DFT results

Crystal & System & Method & Remark & Layer 1 contribution to the CBM (layers counted from the bottom) [%] & Layer 2 contribution to the CBM (layers counted from the bottom) [%] & Layer 3 contribution to the CBM (layers counted from the bottom) [%] & Layer 4 contribution to the CBM (layers counted from the bottom) [%] \\
\hline
4-layer stack of H-MoTe2 in AbA BcB CaC AcA stacking & stacking order: bottom → top, anions: uppercase & rev-vdW-DF2 with spin-orbit coupling & not checked against measurements & 28 & 38 & 24 & 9 \\